a-SiO2 with a surface OH coverage of 4.1 per nm², reaction O-H* + Ru(tmm)(CO)3 → O-Ru(CO)3(tmm·H)* (Ru(tmm)(CO)3 = tricarbonyl(trimethylenemethane)ruthenium) at a full inhibitor layer of (dimethylamino)trimethylsilane (bound by SiMe3(NMe2) + H* → SiC3H9* + C2H7N; 2.8 per nm²), 1.45 nm² cell, gas at 10 Pa by transition-state theory on optB88-vdW//r²SCAN+rVV10 (remark: not checked against measurements; an unconfirmed saddle; one patch of a glass that a learned potential made; the product can fall back, so it assumes a further step that takes 1 s; the slab has a lower form; with estimated vibrations) -> log₁₀ of the net reaction rate per surface site (s⁻¹) at 150 °C, side reactions ignored -32.2, log₁₀ of the net reaction rate per surface site (s⁻¹) at 250 °C, side reactions ignored -28.8, log₁₀ of the net reaction rate per surface site (s⁻¹) at 350 °C, side reactions ignored -26.5